Calculated properties

1. HfO2 (Pca21), Si on Hf's site, net spin 0 μB at charge 0 and 1 μB at charge -1, in a metastable form at charge 0: HISS (remark: such values missed their lab check) relaxation energy (charge 0, from the geometry of charge -1) 2.32 eV, Huang Rhys factor (charge 0, from the geometry of charge -1) 52, effective phonon energy (charge 0, along the 0/-1 configuration coordinate) 42 meV, effective phonon energy (charge -1, along the 0/-1 configuration coordinate) 27 meV, emission width at 0 K (hole capture at charge -1) 0.49 eV
2. Si (elemental silicon), silicon self-interstitial (Si(i)), net spin 1 μB at charge +1 and 0 μB at charge 0, in a metastable form at charge +1: DD-r²SCAN (remark: one charge is never the lowest (negative U); such values missed their lab check) relaxation energy (charge +1, from the geometry of charge 0) 0.35 eV, relaxation energy (charge 0, from the geometry of charge +1) 0.44 eV
3. anatase (titania), vacancy on the titanium sublattice (V(Ti)), net spin 1 μB at charge -1 and 0 μB at charge -2, in a metastable form at charge -2: r2SCAN meta-GGA (remark: one charge is never the lowest (negative U); such values missed their lab check) relaxation energy (charge -1, from the geometry of charge -2) 1.24 eV, Huang Rhys factor (charge -1, from the geometry of charge -2) 24, effective phonon energy (charge -1, along the -1/-2 configuration coordinate) 46 meV, relaxation energy (charge -2, from the geometry of charge -1) 1.27 eV, Huang Rhys factor (charge -2, from the geometry of charge -1) 22, effective phonon energy (charge -2, along the -1/-2 configuration coordinate) 52 meV
4. wurtzite GaN (P63mc), interstitial Fe, net spin 5 μB at charge +3 and 4 μB at charge +2: HSE06 hybrid DFT (remark: such values missed their lab check) relaxation energy (charge +3, from the geometry of charge +2) 0.53 eV, Huang Rhys factor (charge +3, from the geometry of charge +2) 13, effective phonon energy (charge +3, along the +3/+2 configuration coordinate) 35 meV, relaxation energy (charge +2, from the geometry of charge +3) 0.51 eV, Huang Rhys factor (charge +2, from the geometry of charge +3) 12, effective phonon energy (charge +2, along the +3/+2 configuration coordinate) 36 meV
5. bixbyite indium sesquioxide (Ia-3, cubic), manganese on the indium site (Mn(In)), on the In site with 6 O neighbours at a mean 2.18 Å, net spin 3 μB at charge +1 and 4 μB at charge 0, in a metastable form at charge 0: r2SCAN meta-GGA (remark: one charge would lose its carrier to a band; from an extrapolated curve; such values missed their lab check) relaxation energy (charge 0, from the geometry of charge +1) 1.01 eV, Huang Rhys factor (charge 0, from the geometry of charge +1) 27